Within DFT (r2SCAN), the (211) surface of Zr4CuP (P4/mcc) is found to have a workfunction of 3.9 eV.

intermetallic LaPt2Zn4 (101) (P42/mnm, tetragonal) was studied in DFT (r2SCAN), where its workfunction equals 4.0 eV.

Within DFT (r2SCAN), the (10-10) surface of titanium manganese germanide Ti2Mn3Ge (P63/mmc, hexagonal) is found to have a workfunction of 4.4 eV.

Within DFT (r2SCAN), the (01-11) surface of Cu8AlSi2 (P-3m1) is found to have a workfunction of 4.5 eV.

Within r2SCAN+rVV10, the (010) surface of ZrCuSn (Pnma) is found to have a workfunction of 4.3 eV.

Within DFT (r2SCAN), the (211) surface of Pd2HfGa (Fm-3m) is found to have a workfunction of 4.0 eV.

Within DFT (r2SCAN), intermetallic Nb6PdPt (201) (Pm-3, cubic) is found to have a workfunction of 4.1 eV.

Within DFT (r2SCAN), the (011) surface of palladium germanide Pd4Ge (P-1, triclinic) is found to have a workfunction of 4.9 eV.

Within DFT (r2SCAN), the (100) surface of NdIr2 (Fd-3m) is found to have a workfunction of 3.7 eV.

Experiment gives HfSi2 (Cmcm) a work function of 4.51 eV (298 K). C49 HfSi2 (010) was studied in r2SCAN+rVV10, where its workfunction equals 4.3 eV.

intermetallic Sm4Mg3Al (01-18) (R-3m, rhombohedral) was studied in DFT (r2SCAN), where its workfunction equals 3.5 eV.

The (001) surface of Y2Ni2Ga (Immm) (no spin) was studied in DFT (r2SCAN), where its workfunction equals 2.4 eV.

intermetallic Sr2Zn2In (101) (C2/c, monoclinic) was studied in DFT (r2SCAN), where its workfunction equals 3.1 eV.

The (211) surface of Rh3Sn7 (Im-3m) was studied in DFT (r2SCAN), where its workfunction equals 4.3 eV.

Within DFT (r2SCAN), the (102) surface of molybdenum cobalt boride MoCoB (Pnma, orthorhombic) (no spin) is found to have a workfunction of 4.3 eV.

Within DFT (r2SCAN), the (011) surface of holmium cobalt telluride Ho6CoTe2 (Amm2, orthorhombic) is found to have a workfunction of 3.0 eV.